Simulation summary

| Formula | Symmetry | Theory | Result |
|---|---|---|---|
| Pt2ZrIn | Fm-3m | DFT (r2SCAN) | electrons per atom (filled shells, In 5p) 2.3; band centre from the Fermi level (filled shells, In 5p) -3.96 eV |
| Al4PtPdY2 | Amm2 | DFT (r2SCAN) | electrons per atom (filled shells, Y 4d) 2.1; band centre from the Fermi level (filled shells, Y 4d) -2.30 eV; electrons per atom (filled shells, Pd 4d) 9.3; band centre from the Fermi level (filled shells, Pd 4d) -3.96 eV; electrons per atom (filled shells, Pt 5d) 9.0; band centre from the Fermi level (filled shells, Pt 5d) -4.11 eV |
| BaCaSi4 | Pbam | DFT (r2SCAN) | electrons per atom (filled shells, Ba 5p) 6.0; band centre from the Fermi level (filled shells, Ba 5p) -13.92 eV; electrons per atom (filled shells, Si 3p) 3.2; band centre from the Fermi level (filled shells, Si 3p) -3.75 eV |
| Bi6ZnO20As4 | P1 | DFT (r2SCAN) | electrons per atom (filled shells, As 4s) 0.5; band centre from the valence band top (filled shells, As 4s) -8.45 eV; electrons per atom (filled shells, As 4p) 1.2; band centre from the valence band top (filled shells, As 4p) -4.75 eV; electrons per atom (filled shells, O 2p) 5.0; band centre from the valence band top (filled shells, O 2p) -2.50 eV |